{"compound": "diamond cubic Si", "system": "substitutional rhenium (ReSi), charge 0, spin 1/2, about D2d symmetry, nucleus: Si with 4 Si at 2.35 to 2.37 Å, 3.86 Å from the atom with the most spin, mean of 4 alike", "method": "HSE06 hybrid DFT", "remark": "a mean over unlike nuclei or directions", "Voronoi atomic spin population ρ [electrons]": 0.006, "s contribution to the site's PAW-sphere spin magnetisation [electrons]": 0.001, "site-projected net spin of p character (PAW sphere) [electrons]": 0.003}
{"compound": "m-HfO2", "system": "hydrogen-titanium pair (H_i–Ti_Hf), charge 0, spin 1/2, about C1 symmetry, nucleus: Hf with 7 O at 2.05 to 2.25 Å, 3.4 Å from the atom with the most spin", "method": "DD-PBE0 on HSE06 geometries", "Voronoi atomic spin population ρ [electrons]": 0.002}
{"compound": "HfSiO4", "space_group": "I41/amd", "system": "oxygen vacancy (VO), charge -3, spin 1/2, about Cs symmetry, nucleus: Hf with 8 O at 2.09 to 2.38 Å, 5.79 Å from the atom with the most spin", "method": "PBEsol on HSE06 geometries", "remark": "the state is in doubt", "Voronoi atomic spin population ρ [electrons]": 0.021}
{"compound": "beta-Si3N4", "system": "silicon on the nitrogen site (SiN), charge 0, spin 1/2, on the N site with 3 Si at a mean 1.73 Å, about C3h symmetry, nucleus: Si with 3 N at 1.72 to 1.73 Å and 1 Si at 2.12 Å, 2.12 Å from the atom with the most spin, mean of 3 alike", "method": "r²SCAN on HSE06 geometries", "remark": "this charge is never the stable one", "Voronoi atomic spin population ρ [electrons]": 0.025}
{"compound": "zinc-blende GaAs", "space_group": "F-43m", "system": "interstitial H, charge 0, spin 1/2, about C3v symmetry, nucleus: Ga with 4 As at 2.44 to 2.46 Å, 5.86 Å from the atom with the most spin, mean of 3 alike", "method": "HSE06 hybrid DFT", "remark": "this charge is never the stable one", "Voronoi atomic spin population ρ [electrons]": 0.013, "s contribution to the site's PAW-sphere spin magnetisation [electrons]": 0.006, "site-projected net spin of p character (PAW sphere) [electrons]": 0.007}
{"compound": "2H-AlN", "system": "nitrogen vacancy (VN), charge +2, spin 1/2, about C3v symmetry, nucleus: Al with 4 N at 1.87 to 1.92 Å, 2.97 Å from the atom with the most spin, mean of 6 alike", "method": "HSE06 hybrid DFT", "Voronoi atomic spin population ρ [electrons]": 0.003, "s contribution to the site's PAW-sphere spin magnetisation [electrons]": 0.001, "site-projected net spin of p character (PAW sphere) [electrons]": 0.001}
{"compound": "4H-SiC", "system": "oxygen-chlorine pair (O_i–Cl_C), 4H polytype, charge 0, spin 1/2, on the quasi-cubic site of C, about Cs symmetry, nucleus: Si with 4 C at 1.87 to 1.90 Å and 1 Si at 2.59 Å, 2.59 Å from the atom with the most spin, mean of 2 alike", "method": "PBEsol on HSE06 geometries", "Voronoi atomic spin population ρ [electrons]": 0.052}
{"compound": "monoclinic ZrO2", "space_group": "P21/c", "system": "Cu on Zr's site, charge +2, spin 3/2, about C1 symmetry, nucleus: O with 3 Zr at 2.09 to 2.16 Å, 3.93 Å from the atom with the most spin", "method": "r²SCAN on HSE06 geometries", "remark": "a lower, rearranged state exists; the ground state is unsure", "Voronoi atomic spin population ρ [electrons]": 0.080}
{"compound": "Si2N2O", "space_group": "Cmc21", "system": "vacancy of Si, charge -3, spin 1/2, about C1 symmetry, nucleus: Si with 2 O at 1.67 Å and 2 N at 1.67 to 1.74 Å, part of the defect, 1.67 Å from the atom with the most spin", "method": "PBEsol on HSE06 geometries", "Voronoi atomic spin population ρ [electrons]": 0.011}
{"compound": "cubic Y2O3", "system": "yttrium vacancy (VY), charge -2, spin 1/2, on the Y site with 6 O at a mean 2.28 Å, about C1 symmetry, nucleus: Y with 6 O at 2.20 to 2.37 Å, 2.29 Å from the atom with the most spin", "method": "HSE06 hybrid DFT", "remark": "this charge is never the stable one", "Voronoi atomic spin population ρ [electrons]": -0.009, "s contribution to the site's PAW-sphere spin magnetisation [electrons]": -0.002, "site-projected net spin of p character (PAW sphere) [electrons]": -0.005, "d-projected spin magnetization within the atom's PAW sphere [electrons]": -0.011, "f-electron spin density integrated over the atomic PAW sphere [electrons]": 0.001}
{"compound": "ZrSiO4", "space_group": "I41/amd", "system": "oxygen vacancy (VO), charge -1, spin 1/2, about Cs symmetry, nucleus: Si with 3 O at 1.68 to 1.69 Å, 3.25 Å from the atom with the most spin", "method": "HSE06 hybrid DFT", "Voronoi atomic spin population ρ [electrons]": 0.027, "s contribution to the site's PAW-sphere spin magnetisation [electrons]": -0.005, "d-projected spin magnetization within the atom's PAW sphere [electrons]": 0.003}
{"compound": "C", "space_group": "Fd-3m", "system": "substitutional nitrogen (NC), charge 0, spin 1/2, about C3v symmetry, nucleus: C with 3 C at 1.48 Å, with the most spin", "method": "r²SCAN on HSE06 geometries", "Voronoi atomic spin population ρ [electrons]": 0.575}
{"compound": "ordered Hf0.5Zr0.5O2", "space_group": "Pc", "system": "antimony on the hafnium site (SbHf), polar orthorhombic phase, Hf and Zr in alternate (001) planes, charge -2, spin 1/2, about C1 symmetry, nucleus: Hf with 7 O at 2.01 to 2.22 Å, 3.44 Å from the atom with the most spin", "method": "DD-PBE0 on HSE06 geometries", "remark": "this charge is never the stable one; a lower, rearranged state exists", "Voronoi atomic spin population ρ [electrons]": 0.014}
{"compound": "InGaZnO4", "space_group": "P2/m", "system": "chromium on the gallium site (CrGa), Ga and Zn ordered in rows, charge 0, spin 3/2, about Cs symmetry, nucleus: In with 6 O at 2.15 to 2.21 Å, 3.63 Å from the atom with the most spin, mean of 2 alike", "method": "DD-PBE0 on HSE06 geometries", "Voronoi atomic spin population ρ [electrons]": 0.002}
{"compound": "rutile SnO2", "space_group": "P42/mnm", "system": "aluminum on the tin site (AlSn), charge +1, spin 1, about C1 symmetry, nucleus: Sn with 6 O at 2.03 to 2.25 Å, 2.25 Å from the atom with the most spin, mean of 2 alike", "method": "DD-PBE0 on HSE06 geometries", "Voronoi atomic spin population ρ [electrons]": -0.006}
{"compound": "low quartz (SiO2)", "system": "silver on the silicon site (AgSi), charge 0, spin 1/2, about C2 symmetry, nucleus: Ag with 4 O at 1.89 to 2.05 Å, part of the defect, 2.05 Å from the atom with the most spin", "method": "r²SCAN on HSE06 geometries", "remark": "HSE06, which gave the structure, may spread the hole too far", "Voronoi atomic spin population ρ [electrons]": 0.199}
{"compound": "zinc-blende InP", "space_group": "F-43m", "system": "interstitial In, charge +2, spin 1/2, about Td symmetry, nucleus: P with 4 In at 2.52 to 2.57 Å, 4.96 Å from the atom with the most spin, mean of 12 alike", "method": "r²SCAN on HSE06 geometries", "Voronoi atomic spin population ρ [electrons]": 0.003}
{"compound": "zincblende Si0.5Ge0.5", "system": "vacancy-phosphorus pair (VSi–PGe), an ordered alloy, charge -1, spin 1, about C3v symmetry, nucleus: Ge with 3 Si at 2.41 to 2.43 Å, with the most spin, mean of 3 alike", "method": "DD-PBE0 on HSE06 geometries", "remark": "the ground state is unsure", "Voronoi atomic spin population ρ [electrons]": 0.273}